First-principles data

ordered HfSe<sub>0.5</sub>Te<sub>1.5</sub> (Pm), atomically thin sheet, 1 layer thick by r2SCAN+D3(BJ) (remark: doubtful: the average over energy may be far from the value at the Fermi level itself, and can even change the other way) => density of states within about 0.2 eV of the Fermi energy 0.114 states/eV per atom
ordered Ag<sub>2</sub>GeS<sub>2</sub>Te<sub>0.5</sub>Se<sub>0.5</sub> (Cm) by WC => average electron effective mass 0.09 m_0
SrCa<sub>2</sub>Zn<sub>2</sub> (I4/mmm) by HSE06 => ΔE<sub>f</sub> -0.07 eV per atom
Ni<sub>2</sub>CuAl<sub>3</sub> (P4/mmm), (110)-oriented surface, 4.1-Å-thick slab by LDA => work function 4.86 eV
HfV<sub>2</sub>MoO<sub>10</sub> (Pmn2<sub>1</sub>), Sn replacing vanadium (site 2 of 2), 1 out of 4 by r2SCAN0 => theoretical E<sub>gap</sub> (HOMO-LUMO) 3.554 eV, total spin magnetic moment of the cell 1 Bohr magnetons, maximum site-projected spin moment 0.850 Bohr magnetons
VWRhPt (Pmmm), Ni replacing Pt, 1 out of 8 by PBEsol => substitutional energy 0.88 eV
In3Al3N4P2 (P1), neutral N vacancy (next to 1 Al), 24-atom cell, from the pure elements by MACE-MPA-0 (machine-learned potential) => energy of formation 1.90 eV
Si8Ge3C3Sn2 (Pm) by SCAN (remark: doubtful: it includes the strain energy of another functional's geometry) => excess enthalpy over a mechanical mixture of R3m Si<sub>4</sub>C<sub>3</sub>Sn and R3m Si<sub>4</sub>Ge<sub>3</sub>Sn 169.8 meV per atom